DFT results

| compound | symmetry | case | functional | result | experiment |
|---|---|---|---|---|---|
| Br3ClGe2La4 | #8 | - | r²SCAN+D3(BJ) | density 4.962 g/cm³; mean distance to the nearest neighbour 3.035 Å; lattice constant a 20.82 Å; lattice constant b 4.414 Å; lattice constant c 7.639 Å; β of the conventional cell 111.5 ° | - |
| Nb5Sc | #65 | - | r2SCAN meta-GGA | density 7.531 g/cm³; mean distance to the nearest neighbour 2.844 Å; lattice constant a 4.744 Å; lattice constant b 9.937 Å; lattice constant c 4.766 Å; mean distance from the Nb site to its first shell of neighbours 3.030 Å | - |
| SeO2 | Ima2 | - | DFT (PBEsol) | density 3.679 g/cm³; mean distance to the nearest neighbour 1.687 Å; lattice constant a 6.643 Å; lattice constant b 13.97 Å; lattice constant c 4.317 Å; mean distance from the Se site to its first shell of neighbours 1.937 Å | SeO2 (downeyite, P42/mbc): density 4.161 g/cm³ (X-ray) |
| NiPdSi2Zr | #119 | - | r2SCAN meta-GGA | density 7.061 g/cm³; mean distance to the nearest neighbour 2.445 Å; lattice constant a 3.826 Å; lattice constant c 10.04 Å; mean distance from the Pd site to its 4 nearest neighbours 2.349 Å | - |
| CsInSe2 | #119 | - | HSE06 hybrid DFT | density 5.042 g/cm³; mean distance to the nearest neighbour 2.891 Å; lattice constant a 4.167 Å; lattice constant c 15.39 Å; mean distance from the Se site to its 2 nearest neighbours 2.616 Å | - |
| B4Mo3 | #71 | - | r2SCAN meta-GGA | density 8.179 g/cm³; mean distance to the nearest neighbour 2.026 Å; lattice constant a 3.072 Å; lattice constant b 3.149 Å; lattice constant c 13.90 Å; mean distance from the Mo site to its first shell of neighbours 2.360 Å | - |
| BrC2CsN2 | #166 | - | DFT (PBEsol) | density 2.208 g/cm³; mean distance to the nearest neighbour 1.663 Å; lattice constant a 4.940 Å; lattice constant c 28.27 Å; mean distance from the Cs site to its 6 nearest neighbours 3.196 Å | - |
| MgSeO4 | Pmn21 | - | r2SCAN meta-GGA | density 3.953 g/cm³; mean distance to the nearest neighbour 1.715 Å; lattice constant a 5.969 Å; lattice constant b 4.924 Å; lattice constant c 4.781 Å; shortest distance from Mg to another atom 2.056 Å | - |
| AlAsB3P3 | #38 | - | HSE06 hybrid DFT | density 3.302 g/cm³; mean distance to the nearest neighbour 2.064 Å; lattice constant a 3.380 Å; lattice constant b 6.910 Å; lattice constant c 9.786 Å; mean distance from the B site to its 4 nearest neighbours 2.059 Å | - |
| As2CdCu2Sr | #164 | - | DFT (PBEsol) | density 6.935 g/cm³; mean distance to the nearest neighbour 2.613 Å; lattice constant a 4.170 Å; lattice constant c 7.583 Å; mean distance from the Cd site to its 12 nearest neighbours 2.896 Å | - |
| AuRh | #187 | - | r2SCAN meta-GGA | density 15.75 g/cm³; mean distance to the nearest neighbour 2.795 Å; lattice constant a 2.795 Å; lattice constant c 4.673 Å; mean distance from the Au site to its 12 nearest neighbours 2.817 Å | - |
| Ge5Sn3 | #215 | - | r2SCAN meta-GGA | density 5.476 g/cm³; mean distance to the nearest neighbour 2.559 Å; lattice constant a 6.020 Å; mean distance from the Ge site to its 4 nearest neighbours 2.588 Å | - |
| hcp Ba | - | initially HCP | DFT (PBEsol) | density 3.953 g/cm³; mean distance to the nearest neighbour 4.336 Å; lattice constant a 4.338 Å; lattice constant c 7.078 Å; shortest distance from Ba to another atom 4.336 Å | Ba (Im-3m): density 3.65 g/cm³ (293 K) |
| Cr2NbW | #225 | - | r2SCAN meta-GGA | density 11.21 g/cm³; mean distance to the nearest neighbour 2.636 Å; lattice constant a 6.087 Å; mean distance from the Nb site to its 8 nearest neighbours 2.636 Å | - |
| ThTeF2 | Pmmn | - | HSE06 hybrid DFT | density 8.530 g/cm³; mean distance to the nearest neighbour 2.653 Å; lattice constant a 4.192 Å; lattice constant b 5.787 Å; lattice constant c 6.383 Å; mean distance from the Te site to its 16 nearest neighbours 3.439 Å | - |
| Al3BN2P2 | #8 | - | r2SCAN meta-GGA | density 2.877 g/cm³; mean distance to the nearest neighbour 1.864 Å; lattice constant a 12.25 Å; lattice constant b 3.324 Å; lattice constant c 5.789 Å; β of the conventional cell 117.1 ° | - |
| Sr2CuAg3Te4 | C222 | - | HSE06 hybrid DFT | density 6.543 g/cm³; mean distance to the nearest neighbour 2.956 Å; lattice constant a 6.057 Å; lattice constant b 14.88 Å; lattice constant c 6.040 Å; mean distance from Ag to its 8 nearest neighbours 2.951 Å | - |
| BFTe | #160 | - | r²SCAN+D3(BJ) | density 4.412 g/cm³; mean distance to the nearest neighbour 1.676 Å; lattice constant a 3.608 Å; mean distance from the Te site to its 3 nearest neighbours 2.319 Å | - |
| Al7As2Sb5 | #160 | - | r2SCAN meta-GGA | density 4.081 g/cm³; mean distance to the nearest neighbour 2.580 Å; lattice constant a 4.269 Å; lattice constant c 73.27 Å; mean distance from the Al site to its 4 nearest neighbours 2.616 Å | - |
| In4NAs3 | Pmm2 | - | r2SCAN meta-GGA | density 5.881 g/cm³; mean distance to the nearest neighbour 2.411 Å; lattice constant a 4.114 Å; lattice constant b 8.328 Å; lattice constant c 5.754 Å; mean distance from As to its 4 nearest neighbours 2.623 Å | - |
| Ga2GeNi3 | #164 | - | r2SCAN meta-GGA | density 8.895 g/cm³; mean distance to the nearest neighbour 2.482 Å; lattice constant a 4.087 Å; lattice constant c 5.009 Å; mean distance from the Ge site to its 8 nearest neighbours 2.487 Å | - |
| PbS4Sn | #156 | 2:2 superlattice | r²SCAN+D3(BJ) | density 5.307 g/cm³; mean distance to the nearest neighbour 2.624 Å; lattice constant a 3.731 Å; lattice constant c 23.57 Å; mean distance from Sn to its 6 nearest neighbours 2.589 Å; mean distance from Pb to its 6 nearest neighbours 2.659 Å | - |
| NbScW4 | #216 | - | r2SCAN meta-GGA | density 13.57 g/cm³; mean distance to the nearest neighbour 2.815 Å; lattice constant a 7.533 Å; mean distance from the Nb site to its 16 nearest neighbours 3.158 Å | - |
| Br5N2P | #1 | - | rVV10 | density 3.179 g/cm³; mean distance to the nearest neighbour 2.038 Å; lattice constant a 5.770 Å; lattice constant b 5.921 Å; lattice constant c 7.514 Å; mean distance from the Br site to its first shell of neighbours 2.374 Å | - |
| VNi | Pm-3m | - | DFT (PBEsol) | density 7.653 g/cm³; mean distance to the nearest neighbour 2.491 Å; lattice constant a 2.876 Å; mean distance from the Ni site to its 8 nearest neighbours 2.491 Å | - |
| AuPSr | #194 | - | r2SCAN meta-GGA | density 7.547 g/cm³; mean distance to the nearest neighbour 2.768 Å; lattice constant a 4.346 Å; lattice constant c 8.491 Å; mean distance from the P site to its 3 nearest neighbours 2.509 Å | - |
| AuTiZn2 | #216 | - | r2SCAN meta-GGA | density 10.16 g/cm³; mean distance to the nearest neighbour 2.711 Å; lattice constant a 6.261 Å; mean distance from the Au site to its 8 nearest neighbours 2.711 Å | - |
| Al2F8Ta | #12 | - | r²SCAN+rVV10 | density 3.727 g/cm³; mean distance to the nearest neighbour 1.734 Å; lattice constant b 4.848 Å; lattice constant c 5.750 Å; β of the conventional cell 91.91 °; mean distance from the Al site to its 4 nearest neighbours 1.701 Å | - |
| Ru3Sb2 | P-3m1 | - | r2SCAN meta-GGA | density 10.20 g/cm³; mean distance to the nearest neighbour 2.600 Å; lattice constant a 4.310 Å; lattice constant c 5.529 Å; mean distance from the Sb site to its 7 nearest neighbours 2.647 Å | - |
| Cu2Te | #96 | - | DFT (PBEsol) | density 7.694 g/cm³; mean distance to the nearest neighbour 2.523 Å; lattice constant a 4.517 Å; lattice constant c 10.78 Å; mean distance from the Te site to its 6 nearest neighbours 2.567 Å | Cu2Te (hexagonal, P6/mmm): density 7.27 g/cm³ |
| PbSe | #129 | - | r²SCAN+rVV10 | density 8.376 g/cm³; mean distance to the nearest neighbour 2.968 Å; lattice constant a 5.274 Å; lattice constant c 4.079 Å; mean distance from the Se site to its 4 nearest neighbours 2.968 Å | PbSe (cubic, Fm-3m): density 8.15 g/cm³ |
| AuRhSe2 | #166 | - | HSE06 hybrid DFT | density 8.679 g/cm³; mean distance to the nearest neighbour 2.434 Å; lattice constant a 3.726 Å; lattice constant c 21.86 Å; mean distance from the Rh site to its 6 nearest neighbours 2.474 Å | - |